Computed values

Formula; Symmetry; Functional; Shear modulus G [GPa]; Young's modulus [GPa]
Mn13Ge2; C2/m, monoclinic; r2SCAN; 54; 133
ZrIrSn; P-62m, hexagonal; PBEsol; 70; 186
zircon-type holmium chromate; -; r²SCAN+U; 53; 143
Zr6RuBi2; P-62m, hexagonal; r2SCAN; 55; 142
Nb4CoSi; P4/mcc, tetragonal; r2SCAN; 109; 276
KAg23S8F8; P1, triclinic; r2SCAN; 9; 26
Zn3SeS2; P3m1, trigonal; r²SCAN+rVV10; 33; 87
Tl9NdTe6; I4/m; r²SCAN+rVV10; 16; 41